crystal & space group & method & result \\
\hline
Zn$_{3}$Pt$_{2}$Zr$_{2}$ & #12 & r2SCAN & unscreened free-carrier plasma energy ħω_p 4.32 eV; minimum unscreened ħω_p over polarizations 3.70 eV; lowest plasmon frequency 13.96 eV; plasmonic quality factor −ε$_{1}$/ε$_{2}$ at 633 nm 0.16; solar absorptivity of the opaque material 43 %; luminous transmittance of a 10 nm thick film 27 % \\
triiron silicide (Fe$_{3}$Si) & #223 & r2SCAN & unscreened free-carrier plasma energy ħω_p 4.86 eV; lowest plasmon frequency 20.26 eV; solar absorptivity of the opaque material 39 %; luminous transmittance of a 10 nm thick film 15 %; average imaginary part of the interband relative permittivity (800–2500 nm) 29 \\
InNi$_{4}$Yb$_{7}$Ge$_{12}$ & #83 & r2SCAN & unscreened free-carrier plasma energy ħω_p 2.40 eV; minimum unscreened ħω_p over polarizations 1.70 eV; solar absorptivity of the opaque material 45 %; luminous transmittance of a 10 nm thick film 22 %; average imaginary part of the interband relative permittivity (800–2500 nm) 31 \\
Ru$_{2}$Sr$_{2}$CP$_{2}$ & #12 & r2SCAN & unscreened free-carrier plasma energy ħω_p 3.29 eV; minimum unscreened ħω_p over polarizations 1.91 eV; lowest plasmon frequency 15.62 eV; solar absorptivity of the opaque material 55 %; luminous transmittance of a 10 nm thick film 35 %; spectral width of the hyperbolic regime 0.00 eV \\
BiLa$_{3}$NTe & #11 & r2SCAN+rVV10 & unscreened free-carrier plasma energy ħω_p 2.13 eV; minimum unscreened ħω_p over polarizations 1.83 eV; lowest plasmon frequency 11.82 eV; solar absorptivity of the opaque material 70 %; luminous transmittance of a 10 nm thick film 49 %; spectral width of the hyperbolic regime 0.00 eV \\
Nb$_{2}$ZrSb & #63 & r2SCAN & unscreened free-carrier plasma energy ħω_p 3.33 eV; minimum unscreened ħω_p over polarizations 1.81 eV; lowest plasmon frequency 18.79 eV; solar absorptivity of the opaque material 43 %; luminous transmittance of a 10 nm thick film 23 %; spectral width of the hyperbolic regime 0.00 eV \\
Ti5Nb5P6 & Amm2 & r2SCAN & unscreened free-carrier plasma energy ħω_p 2.03 eV; minimum unscreened ħω_p over polarizations 1.88 eV; lowest plasmon frequency 20.92 eV; plasmonic quality factor −ε$_{1}$/ε$_{2}$ at 633 nm 0.05; solar absorptivity of the opaque material 40 %; luminous transmittance of a 10 nm thick film 20 % \\
Cr$_{2}$AsSe & #187 & r2SCAN & unscreened free-carrier plasma energy ħω_p 2.62 eV; minimum unscreened ħω_p over polarizations 2.36 eV; lowest plasmon frequency 19.39 eV; solar absorptivity of the opaque material 59 %; luminous transmittance of a 10 nm thick film 41 %; spectral width of the hyperbolic regime 0.00 eV \\
GdZn2 & Imma & r2SCAN & unscreened free-carrier plasma energy ħω_p 3.86 eV; minimum unscreened ħω_p over polarizations 3.56 eV; lowest plasmon frequency 13.09 eV; plasmonic quality factor −ε$_{1}$/ε$_{2}$ at 633 nm 0.40; solar absorptivity of the opaque material 40 %; luminous transmittance of a 10 nm thick film 33 % \\
NbTa$_{4}$B$_{6}$ & #65 & r2SCAN & unscreened free-carrier plasma energy ħω_p 5.19 eV; minimum unscreened ħω_p over polarizations 4.91 eV; lowest plasmon frequency 23.60 eV; plasmonic quality factor −ε$_{1}$/ε$_{2}$ at 633 nm 0.07; solar absorptivity of the opaque material 40 %; luminous transmittance of a 10 nm thick film 24 % \\
ordered Ba$_{0.25}$Sr$_{0.75}$Ag & #229 & r2SCAN & unscreened free-carrier plasma energy ħω_p 4.80 eV; lowest plasmon frequency 7.03 eV; solar absorptivity of the opaque material 42 %; luminous transmittance of a 10 nm thick film 42 %; average imaginary part of the interband relative permittivity (800–2500 nm) 7.1 \\
Al$_{4}$CuSc$_{5}$ & #123 & r2SCAN & unscreened free-carrier plasma energy ħω_p 3.30 eV; minimum unscreened ħω_p over polarizations 2.86 eV; lowest plasmon frequency 14.19 eV; plasmonic quality factor −ε$_{1}$/ε$_{2}$ at 633 nm 0.03; solar absorptivity of the opaque material 44 %; luminous transmittance of a 10 nm thick film 23 % \\
In$_{12}$La$_{3}$Ca & #123 & r2SCAN & unscreened free-carrier plasma energy ħω_p 5.34 eV; minimum unscreened ħω_p over polarizations 5.04 eV; lowest plasmon frequency 11.70 eV; plasmonic quality factor −ε$_{1}$/ε$_{2}$ at 633 nm 1.0; solar absorptivity of the opaque material 26 %; luminous transmittance of a 10 nm thick film 22 % \\
Ga$_{5}$Au$_{2}$Ba & #12 & r2SCAN & unscreened free-carrier plasma energy ħω_p 4.71 eV; minimum unscreened ħω_p over polarizations 4.28 eV; lowest plasmon frequency 12.71 eV; plasmonic quality factor −ε$_{1}$/ε$_{2}$ at 633 nm 0.30; solar absorptivity of the opaque material 33 %; luminous transmittance of a 10 nm thick film 16 % \\
SnZn$_{3}$Pt$_{4}$Sr$_{2}$ & #115 & r2SCAN & unscreened free-carrier plasma energy ħω_p 4.41 eV; minimum unscreened ħω_p over polarizations 3.24 eV; lowest plasmon frequency 11.45 eV; plasmonic quality factor −ε$_{1}$/ε$_{2}$ at 633 nm 0.59; solar absorptivity of the opaque material 34 %; luminous transmittance of a 10 nm thick film 32 % \\
Al$_{4}$IrRh$_{2}$La & #166 & r2SCAN & unscreened free-carrier plasma energy ħω_p 4.01 eV; minimum unscreened ħω_p over polarizations 1.97 eV; lowest plasmon frequency 16.12 eV; solar absorptivity of the opaque material 46 %; luminous transmittance of a 10 nm thick film 30 %; spectral width of the hyperbolic regime 0.00 eV \\
Ag$_{5}$Y$_{6}$Ge & #65 & r2SCAN & unscreened free-carrier plasma energy ħω_p 2.98 eV; minimum unscreened ħω_p over polarizations 2.67 eV; lowest plasmon frequency 11.79 eV; plasmonic quality factor −ε$_{1}$/ε$_{2}$ at 633 nm 0.17; solar absorptivity of the opaque material 45 %; luminous transmittance of a 10 nm thick film 41 % \\
NiZr$_{2}$C & #63 & r2SCAN & unscreened free-carrier plasma energy ħω_p 4.00 eV; minimum unscreened ħω_p over polarizations 2.34 eV; lowest plasmon frequency 16.88 eV; solar absorptivity of the opaque material 48 %; luminous transmittance of a 10 nm thick film 22 %; spectral width of the hyperbolic regime 0.00 eV \\
Co2RuIr & I-4m2 & r2SCAN & unscreened free-carrier plasma energy ħω_p 5.59 eV; minimum unscreened ħω_p over polarizations 5.25 eV; plasmonic quality factor −ε$_{1}$/ε$_{2}$ at 633 nm 0.08; solar absorptivity of the opaque material 30 %; luminous transmittance of a 10 nm thick film 9 %; spectral width of the hyperbolic regime 0.00 eV \\
Rh$_{4}$CaAs$_{3}$ & #123 & r2SCAN & unscreened free-carrier plasma energy ħω_p 3.09 eV; minimum unscreened ħω_p over polarizations 2.82 eV; lowest plasmon frequency 19.94 eV; solar absorptivity of the opaque material 45 %; luminous transmittance of a 10 nm thick film 23 %; spectral width of the hyperbolic regime 0.00 eV \\
PtBa$_{2}$Ge$_{3}$ & #69 & r2SCAN & unscreened free-carrier plasma energy ħω_p 2.65 eV; minimum unscreened ħω_p over polarizations 1.43 eV; lowest plasmon frequency 11.28 eV; solar absorptivity of the opaque material 56 %; luminous transmittance of a 10 nm thick film 42 %; spectral width of the hyperbolic regime 0.00 eV \\
scandium monosulfide (ScS) & #194 & r2SCAN & unscreened free-carrier plasma energy ħω_p 2.81 eV; minimum unscreened ħω_p over polarizations 1.84 eV; lowest plasmon frequency 2.94 eV; energy width of the transparent range above the plasmon 0.00 eV; plasmonic quality factor −ε$_{1}$/ε$_{2}$ at 633 nm 1.1; solar absorptivity of the opaque material 37 % \\
Al$_{2}$Zr$_{5}$Te$_{2}$ & #64 & r2SCAN & unscreened free-carrier plasma energy ħω_p 1.70 eV; minimum unscreened ħω_p over polarizations 1.48 eV; lowest plasmon frequency 17.23 eV; solar absorptivity of the opaque material 48 %; luminous transmittance of a 10 nm thick film 31 %; spectral width of the hyperbolic regime 0.00 eV \\
Hf9TiIn2 & P4/mmm & r2SCAN & unscreened free-carrier plasma energy ħω_p 2.37 eV; minimum unscreened ħω_p over polarizations 2.15 eV; lowest plasmon frequency 17.02 eV; plasmonic quality factor −ε$_{1}$/ε$_{2}$ at 633 nm 0.29; solar absorptivity of the opaque material 38 %; luminous transmittance of a 10 nm thick film 23 % \\